Simulation summary

With rev-vdW-DF2//r²SCAN+rVV10, we obtain for the reaction 1/2 Br2(g) → Br(surface) on initially unpassivated palladium (111) surface with bromine adsorbed to an areal density of 11.4 atoms/nm² (A = 0.79 nm² per surface cell) (remark: r2SCAN+rVV10 missed its lab check; a rebuilt layer, which a real surface needn't reach; its electronic state is in doubt; r2SCAN+rVV10's magnetism here may be an artefact) a cumulative average reaction energy up to this coverage, starting from zero of -1.14 eV and an interval-averaged reaction energy (coverage from 7.6/nm² to the current coverage) of -0.72 eV.
Calculations on vacancy-assisted Ta migration in NbC in Fm-3m (Nb-site substitutional–vacancy pair, vacancy also on the Nb site) with optB86b-vdW on r²SCAN geometries (remark: not checked against measurements) yield a vacancy–solute binding energy, positive for attraction of 0.04 eV.
With r²SCAN ΔSCF on r²SCAN+rVV10 geometries, we obtain for an O atom (in C3H7O; bonded to C, and to Ga of the surface) of reacted iPrOH (split into C3H7O (on Ga) and H (on N)) on clean (10-10) surface of GaN (surface concentration Γ = 1.01 nm⁻²) (remark: not checked against measurements; other products may be lower) a core-level O 1s binding-energy shift relative to O bonded to H and C in gaseous iPrOH of -3.23 eV, an initial-state part of the O 1s shift (relative to O bonded to H and C in gaseous iPrOH) of -0.70 eV and a final-state (screening) part of the O 1s shift (relative to O bonded to H and C in gaseous iPrOH) of -2.53 eV.
With DFT-r2SCAN, we obtain for polar orthorhombic HfO2 (space group 29) with cation-site Mg at 3.12% and compensating O vacancies on 1.56% of the O sublattice (Hf31MgO63 SQS (one configuration), (001) film strained biaxially by +2%, collective polarization reversal, o-t-o path) (remark: not checked against measurements; the tetragonal structure is no minimum here, so the path may pass by others) a reaction energy of polarization switching, E_final − E_initial, without dopant rearrangement of 8.9 meV per formula unit and a half the switched polarization along c of 40.4 μC cm⁻².
Calculations on the aqueous cleavage of the Ge-Si bond of Ge(SiH3)2(OH)-SiH3 (a cluster model of SiGe) by F⁻ with NH4⁺ (3 further explicit waters, etchant at 1 mol/L, its parts already together, direct path with no adduct) with ωB97M-V/C-PCM//B3LYP-D4 (remark: this method missed its lab check) yield a ΔG(separated reactants → reactant complex) at 25 °C of 25.0 kJ/mol, an intermediate free energy referenced to the free reactants (bond broken, entering group bonded to the centre, 25 °C) of 132.8 kJ/mol, a ΔG‡(TS2, H transfer) measured from the separated reactants at 25 °C of 134.3 kJ/mol and a ΔG_PC relative to isolated reactants (T = 25 °C) of 19.7 kJ/mol.
With DFT-HSE06, we obtain for Rh_i in alpha-Al2O3 in R-3c (charge +2, spin 1/2, about Ci symmetry, nucleus: Rh with 6 O at 2.01 to 2.16 Å and 2 Al at 2.27 to 2.28 Å, part of the defect and with the most spin) (remark: transition-metal guests' couplings missed their lab check; the orbital term is left out, and may be large) an A_iso(¹⁰³Rh) of 42.9 MHz and an anisotropic ¹⁰³Rh hyperfine constant b (A∥ = a + 2b) of -25.0 MHz.
With r²SCAN on r²SCAN+rVV10 geometries, we obtain for an F atom (bonded to Ga of the surface) of reacted SF6 (split into F3S (with no bond to the surface), F (on In), F (on As) and F (on Ga)) on clean (110) surface of In0.5Ga0.5As (surface concentration Γ = 0.69 nm⁻²) (remark: the alloy is an ordered stand-in; other products may be lower) a ground-state q_Bader(F) of -0.72 e, a Q_Bader of F (final state, incl. core-hole charge) of -0.03 e and a gain in QTAIM electron population of the adsorbate due to the core hole (exaggerates the charge transfer) of 0.21.
Calculations on the gas-phase silylation TaH3Cp2 + SiH4 → TaH2(SiH3)Cp2 + H2 with PBE0-D3(BJ) on a saddle from the learned potential OrbMol-v2 (remark: not checked against measurements; DFT didn't confirm this saddle) yield a saddle-point electronic energy on the singlet PES relative to the reactant asymptote of 123.2 kJ/mol.
Calculations on the recoil ejection of H from the surface of H-terminated Si(110) (one H per surface Si) after addition of 3.2 HCl per nm² (single recoil event of 4.168 eV, H knocked outward at 0° to the surface normal, starting 0.97 Å below the highest atom, 1 H-Si bond to the substrate, 1.25 nm² supercell at 0 K) with r²SCAN molecular dynamics yield a normal kinetic energy of the H atom at 1.95 fs of 3.59 eV, a normal kinetic energy of the H atom at 4.18 fs of 2.18 eV, a normal kinetic energy of the H atom at 7.2 fs of 0.85 eV, a normal kinetic energy of the H atom at 11.71 fs of 0.35 eV, a normal kinetic energy of the H atom at 19.15 fs of 0.19 eV and a normal kinetic energy of the H atom at 29.19 fs of 0.15 eV.
Calculations on Sr-Ge co-doped wurtzite GaN with 4.17% Sr and 4.17% Ge on the cation sites (fully relaxed, single Ga44Sr2Ge2N48 SQS) with DFT-r2SCAN (remark: not checked against measurements) yield a static dielectric constant perpendicular to c at fixed strain of 10.00 and a static k value along c at fixed strain of 11.09.
Calculations on the C_O–Sr_Hf center in monoclinic HfO2 (charge -1, spin 1/2, on the O site with 3 Hf at a mean 2.08 Å, about C1 symmetry, nucleus: O with 3 Hf at 2.04 to 2.15 Å, 2.71 Å from the atom with the most spin) with PBEsol on HSE06 geometries yield an isotropic hyperfine parameter a for ¹⁷O of -8.41 MHz, an A_dip(¹⁷O) (A∥ = A_iso + 2A_dip) of -4.72 MHz and a Voronoi atomic spin population ρ of 0.038 electrons.
Calculations on a surface Zn atom (bonded to 3 O, and to O of the adsorbate; level with the adsorbate-free surface's top heavy atom) beside intact adsorbed MeOH on bare wurtzite ZnO(10-10) (coverage 0.75 per nm²) with HSE06 ΔSCF on r²SCAN+rVV10 geometries yield a Zn 2p3/2 chemical shift referenced to the substrate's own Zn 2p3/2 line of 0.20 eV.
With DD-PBE0 on HSE06 geometries, we obtain for the Al_Zr–N_O center in monoclinic ZrO2 (charge -1, spin 1/2, on the O site with 3 Zr at a mean 2.09 Å, about C1 symmetry, nucleus: Zr with 6 O at 2.04 to 2.29 Å and 1 N at 2.20 Å, 2.2 Å from the atom with the most spin) (remark: this charge is never the stable one; the isotropic part is numerically unsure by about 3 MHz; the isotropic part lacks core polarization) an a_iso(⁹¹Zr) of 16.2 MHz.
With RPBE, we obtain for TiO2 in P4_2/mnm (rutile type, shear system (001)[010], other stress components held at zero) a shear force per unit deformed area at 1.4% shear strain of 1.54 GPa.
With HSE06 on r²SCAN+rVV10 geometries, we obtain for ZnO:Cd (25 cat%), layered hexagonal structure with the layers fixed flat (epitaxially strained to the (0001) plane of the wurtzite phase at +3% biaxial strain, single Zn36Cd12O48 SQS) (remark: not checked against measurements) an energy of the highest occupied state measured from the wurtzite film's, with the anions as the common reference of 0.07 eV and a conduction-band edge referenced to that of the wurtzite film, with anion-site alignment of 0.28 eV.
With r²SCAN molecular dynamics, we obtain for the recoil ejection of Si from the surface of bare NiSi(010), in the setting Pnma, whose b is the shortest axis (kick along the outward normal to the Si atom, which has 4 Si-Ni and 1 Si-Si bonds to the surface and lies 0.01 Å below the highest atom, 1.13 nm² cell at 0 K, one trajectory after a recoil of 7.208 eV) a force on silicon directed back towards the surface at 77.07 fs of 0.94 eV/Å, a force on silicon directed back towards the surface at 102.76 fs of 0.57 eV/Å and a force on silicon directed back towards the surface at 135.76 fs of 0.32 eV/Å.
Calculations on the transition state for the gas-phase protolysis reaction SiBr2I2 + HI → SiBrI3 + HBr (on the singlet potential energy surface) with ωB97X-D3(BJ) yield a breaking Si–Br bond length of 2.47 angstrom, a Mayer bond index of the breaking Si···Br bond of 0.70, a breaking H–I bond length of 2.07 angstrom, a Mayer bond index of the breaking H···I bond of 0.31, a length of the forming Si–I bond of 2.72 angstrom and a Mayer bond order of the incipient Si···I bond of 0.72.
With HSE06 ΔSCF on r²SCAN+rVV10 geometries, we obtain for a Cl atom (in BCl2; bonded to B; one of 2 alike) of reacted BCl3 (split into BCl2F (with F from the slab, with no bond to the surface) and Cl (on Al)) on AlN(10-10), with one F on each top Al and one H on each top N (coverage 1.08 per nm²) (remark: not checked against measurements; other products may be lower) a Cl 2p3/2 core-electron binding energy shift (ΔCEBE) relative to Cl bound to B in an isolated BCl3 molecule of -0.44 eV.
Calculations on Zn on Ga's site next to a vacancy of P in zinc-blende GaP in F-43m (charge +1, spin 1/2, about C3v symmetry, nucleus: P with 4 Ga at 2.32 to 2.39 Å, 2.32 Å from the atom with the most spin, mean of 3 alike) with r²SCAN on HSE06 geometries (remark: this charge is never the stable one) yield a Voronoi atomic spin population ρ of 0.024 electrons.
Calculations on the reactant complex of the gas-phase oxidative addition RuCl4 + N2H4 → Ru(NH2)2Cl4 (singlet) with PW6B95-D3(BJ)//ωB97X-D3(BJ) (remark: not checked against measurements; a ground state's spin is unsure; spin-contaminated) yield a H(298 K) − ΣH(free reactants, 298 K) of -120.3 kJ/mol.
With RPBE, we obtain for Si diffusion in the fcc Rh matrix, away from grain boundaries (remark: the same calculation in r2SCAN missed its lab check) a Q (formation + migration) of 2.62 eV.
With r²SCAN+rVV10, we obtain for the reaction Sr-O + H2 → Sr-H + H-O of one molecule with one Sr-O bond in amorphous SrTiO3 (at one 2.55 Å bond picked for a low transition state, with the attacked Sr bonded to 8 O, and the leaving O to 2 Ti and 2 Sr at angles of 99°, 118° and 155° to the bond, in the product) (remark: a learned potential made the glass; other bonds change too; reducing the cations instead may be far more favourable; the attacked bond doesn't fully break) a distance between the attacked Sr and the leaving O of 2.75 angstrom, a Sr–H distance (attacked atom to the molecule's attacking atom) of 2.43 angstrom, a H(attacking)–H(transferred) distance of 2.91 angstrom and an interatomic distance between the departing O and the migrating H of 0.99 angstrom.
Calculations on a Si dangling bond backed by two Si and one Ge near the SiO2/Si0.5Ge0.5(001) interface, with the Si0.5Ge0.5 strained to Si (0.8 Å into the Si0.5Ge0.5 from interface 2, total charge 0, reaction: Si-H + H2O → Si-OH + H2) with r²SCAN + harmonic transition-state theory (remark: one path at one site in one model; only H's modes are counted; no tunnelling; not checked against measurements) yield a k_H/k_D for the forward reaction at 125 °C of 4.3, a k_H/k_D for the forward reaction at 400 °C of 2.7, a kinetic isotope effect on the reverse rate constant, k_H/k_D, at 125 °C of 2.3 and a kinetic isotope effect on the reverse rate constant, k_H/k_D, at 400 °C of 2.1.
Calculations on monoclinic (P21/c) Hf0.5Zr0.5O2 with Al on 6.25% of the cation sites and Cl on 3.12% of the anion sites (stress-free, one quasi-random Hf15Zr15Al2O62Cl2 cell) with DFT-r2SCAN (remark: not checked against measurements) yield a smallest pseudocubic lattice constant of 5.149 angstrom, a length of the middle pseudocubic axis of 5.163 angstrom and a longest pseudocubic lattice parameter of 5.380 angstrom.
With DFT-r2SCAN, we obtain for an O atom (bonded to 1 In and 3 Zn; 3.46 Å from the defect) at an O vacancy (charge +2; the missing O was bonded to 4 Zn; nearest metals Zn at 1.7 Å, Zn at 2.4 Å, Zn at 2.7 Å, Zn at 2.9 Å and In at 3.1 Å) in amorphous indium-zinc oxide (1:5 In:Zn) (remark: not checked against measurements; a learned potential made the glass; includes a lasting rearrangement of the glass; without the cell's charged background, about 0.2 eV higher per unit of positive charge; with the core hole its sign may differ) an initial-state ΔBE(O 1s) vs. the O mean in the defect-free film of 0.04 eV and an initial-state O 1s core-level binding energy shift relative to the same atom in the defect-free structure of 0.03 eV.
Calculations on the reaction Ru(hfac)2(CO)2* → Ru(CF3C(O)CC(CF3)O)(hfac)(CO)2* + H* on Ru(0001) precovered with 3.8 NH per nm² (1.59 nm² cell, hfac: hexafluoroacetylacetonate) with rev-vdW-DF2 (remark: this method missed its lab check on clean surfaces' barriers; any barrier to entering the layer is left out) yield an apparent activation energy relative to the gas-phase reactant of -1.89 eV.
Calculations on the recoil ejection of H from the surface of initially bare Ge(100), with buckled dimers (p(2×2)), then modified (added HF: 0.8 per nm²) (kick along the outward normal to the H atom, which has 1 H-Ge bond to the surface and lies 0.14 Å below the highest atom, 1.28 nm² cell at 0 K) with DFT-r2SCAN (remark: Bader's method divides the host's own bonds unreliably) yield an average Bader charge on the bonded Ge neighbours prior to recoil of 0.27 e.
Calculations on an O atom (neighbours Ga at 1.82 Å (which has 4 O), Ga at 1.92 Å (5 O), Ga at 1.98 Å (5 O)) in amorphous gallium-zinc oxide (5:1 Ga:Zn) (quenched structure 6, no defects, broadening of 1 eV, energy axis shifted so the ZnO peak matches experiment) with r²SCAN with a full core hole (remark: not checked against measurements; a learned potential made the glass) yield an O K-edge absorption cross section at the 1st of 3 peaks of 1.09 Mb, a peak absorption cross section at the oxygen K edge (2nd peak out of 3) of 0.92 Mb and an O K-edge absorption cross section at the 3rd of 3 peaks of 0.54 Mb.
With HSE06 on r²SCAN geometries, we obtain for an H atom (neighbours Zn at 1.58 Å (which has 2 O), Zn at 1.88 Å (4 O); nearest O at 2.47 and 2.62 Å) at an O vacancy with one H 2.3 Å away (charge 0; as H on metal; the missing O was bonded to 1 Ga and 2 Zn; the metals nearest to the vacant site are Ga at 1.6 Å, Zn at 2.0 Å, Zn at 2.7 Å, Ga at 3.0 Å and Ga at 3.7 Å) in amorphous InGaZnO4 of low density (5.53 g/cm³) (remark: a learned potential made the glass; the structure isn't a minimum in HSE06; it may ionize in a larger cell; this form is never the stable one in HSE06) a spin-up minus spin-down s-electron count in the atomic PAW sphere of 0.052 electrons.
Calculations on interstitial Mo in Ga7AlAs8 in F-43m (an ordered alloy) with DFT-r2SCAN yield a nearest-neighbour distance d_NN of Mo (neighbour: Ga), charge +2 of 2.56 angstrom, a nearest-neighbour distance d_NN of Mo (neighbour: Ga), charge +1 of 2.53 angstrom and a nearest-neighbour distance d_NN of Mo (neighbour: Ga), charge 0 of 2.52 angstrom.
With DD-r²SCAN, we obtain for Mg_Ge in α-quartz GeO2 in P3_121 (total magnetic moment 1 μB for q = +1 and 0 μB for q = 0) (remark: it has rearranged away from the named sites; the same atoms are lower as another defect; such values missed their lab check) a relaxation energy in charge state +1, from the equilibrium geometry of charge state 0 of 1.45 eV, a Huang–Rhys factor in charge state +1, starting from the geometry of charge state 0 of 38, an effective phonon energy ħΩ in charge state +1, along the +1/0 configuration coordinate of 33 meV, a relaxation energy in charge state 0, from the equilibrium geometry of charge state +1 of 1.56 eV, a Huang–Rhys factor in charge state 0, starting from the geometry of charge state +1 of 37 and an effective phonon energy ħΩ in charge state 0, along the +1/0 configuration coordinate of 38 meV.
Calculations on the dissociation of adsorbed SiH2Cl2 into adsorbed SiHCl2 and H on Co/Si-terminated CoSi(100) with 8.5 preadsorbed Cl atoms per nm² (lateral cell area: 1.17 nm²) with harmonic transition-state theory on r²SCAN+rVV10//rev-vdW-DF2 (remark: the same calculation in rev-vdW-DF2 missed its lab check on clean surfaces' barriers; the surface itself rearranges; it may split as it lands; the energy of spin polarization is rev-vdW-DF2's; getting through the layer probably has a higher barrier; the slab's lower magnetic state isn't used) yield a base-10 logarithm of the forward reaction rate constant in s⁻¹ at 200 °C of 3.1, a base-10 logarithm of the forward reaction rate constant in s⁻¹ at 300 °C of 4.6 and a base-10 logarithm of the forward reaction rate constant in s⁻¹ at 400 °C of 5.6.